DFT (r2SCAN) run on Sr2TeF2 [#139] finished: strongest IR peak position = 229 cm^-1, integrated IR intensity (strongest peak) = 597 km/mol, ΣI_IR = 1277 km/mol, ω_LO,max = 363 cm^-1
r²SCAN+U and HSE06 run on CaBi2FeO6 [#146] finished: electronic dielectric constant = 6.52, lattice contribution to the static dielectric constant = 25.8, refractive index = 2.55, birefringence Δn = 0.185, R (below E_g) = 0.191, electronic polarizability volume = 21.6 Å³ per formula unit